Calculated properties

Task: estimate the optB88-vdW//rev-vdW-DF2 result for the reaction Si2H6* → 2 SiH3* on Si-terminated C54-TiSi2(111) precovered with 4.4 CH3CH(CH3)O per nm² (in-plane cell area 1.36 nm²) (remark: the same calculation in rev-vdW-DF2 missed its lab check on clean surfaces' barriers; the surface itself rearranges; an adsorbed state may be short-lived; the layer has a lower arrangement that the search missed; counts from the reactant's rearranged layer; the top may be too high, as its layer is in a higher form than the reactant's; the search may have missed a lower arrangement of the layer; only an estimate, as no saddle converged).
Answer: E_TS − E(separately adsorbed products) 0.69 eV

Task: estimate the optB88-vdW//rev-vdW-DF2 result for the reaction H2* → 2 H* on Ru(0001) precovered with 1.9 dmbd per nm² (1.59 nm² cell, dmbd: 2,3-dimethylbutadiene) (remark: the same calculation in rev-vdW-DF2 missed its lab check on clean surfaces' barriers).
Answer: E_TS − E(separately adsorbed products) 0.65 eV and E_TS − E(gas-phase reactant) -0.29 eV

Task: estimate the optB88-vdW//rev-vdW-DF2 result for the elementary step SiH4* → SiH3* + H* on F-covered Mo(110) with 10.7 preadsorbed F atoms per nm² (in-plane cell area 1.12 nm²) (remark: the same calculation in rev-vdW-DF2 missed its lab check on clean surfaces' barriers; the layer rearranges into a higher form than its reference, and a lower one may exist; an adsorbed state may be short-lived; the layer has a lower arrangement that the search missed; the top lies below the separated reactants or products).
Answer: E_TS − E(separately adsorbed products) 0.86 eV

Q: What does optB88-vdW//rev-vdW-DF2 give for the reaction Ir(acac)3* → Ir(CH3C(O)CC(CH3)O)(acac)2* + H* on Ir(111) precovered with 23.6 B per nm² (1.61 nm² cell, acac: acetylacetonate) (remark: the same calculation in rev-vdW-DF2 missed its lab check on clean surfaces' barriers; the surface itself rearranges; the layer rearranges into a higher form than its reference, and a lower one may exist; the search may have missed a lower arrangement of the layer)?
A: The E_TS − E(separately adsorbed products) is 4.77 eV.

Q: What does optB88-vdW//rev-vdW-DF2 give for the reaction HF* → F* + H* on Al-terminated θ-CuAl2(001) precovered with 10.9 F per nm² (in-plane cell area 1.46 nm²) (remark: the same calculation in rev-vdW-DF2 missed its lab check on clean surfaces' barriers; the surface itself rearranges; the layer has a lower arrangement that the search missed; the barrier may be too high, as the path starts above the reactants' lowest state; counts from the reactant's rearranged layer; the top may be too high, as its layer is in a higher form than the reactant's; the search may have missed a lower arrangement of the layer; may include a further rebuilding of the surface; the saddle is mainly another motion than the bond's breaking)?
A: The E_TS − E(separately adsorbed products) is 2.79 eV.

Task: estimate the r2SCAN+rVV10//rev-vdW-DF2 result for the elementary step Si2H6* → SiH3SiH2* + H* on Cl-covered Rh(111) with 4.0 preadsorbed Cl atoms per nm² (in-plane cell area 1.01 nm²) (remark: the same calculation in rev-vdW-DF2 missed its lab check on clean surfaces' barriers; a bond is so stretched that an adsorbate may be little more than its pieces; an adsorbed state may be short-lived; the saddle is mainly another motion than the bond's breaking; the slab's lower magnetic state isn't used; the top lies below the separated reactants or products).
Answer: E_TS − E(separately adsorbed products) 3.75 eV

Q: What does RPBE//rev-vdW-DF2 give for the dissociation of Si3H8* into SiH3SiH2SiH2* and H* on the Si-terminated (112) surface of tetragonal MoSi2 precovered with 16.9 Si/nm² (in-plane cell area 1.24 nm²) (remark: the surface itself rearranges; the layer rearranges into a lower form than its reference; the layer has a lower arrangement that the search missed; counts from the reactant's rearranged layer)?
A: The E_TS − E(separately adsorbed products) is 1.91 eV.

Task: estimate the rev-vdW-DF2 result for SiH2Cl2* dissociation to SiHCl2* and H* on the Co/Si-terminated CoSi(100) surface at a preadsorbed Co coverage of 20.5 nm⁻² (in-plane cell area 1.17 nm²) (remark: this method missed its lab check on clean surfaces' barriers; an adsorbed state may be short-lived; the saddle is mainly another motion than the bond's breaking; further bonds break past the saddle).
Answer: E_TS − E(separately adsorbed products) 2.26 eV